Calculated properties

When a Br atom (bonded to Ga of the surface) of reacted HBr (split into Br (on Ga) and H (on As)) on clean GaAs(110) slab (coverage 0.74 per nm²) is calculated with r2SCAN ΔSCF on r2SCAN+rVV10 geometries (remark: its lab check passed, but had no case like this; other products may be lower), the Br 3d5/2 XPS peak position on a binding-energy scale zeroed at the adsorbate-free surface's vacuum level and calibrated with one measured line is 73.02 eV.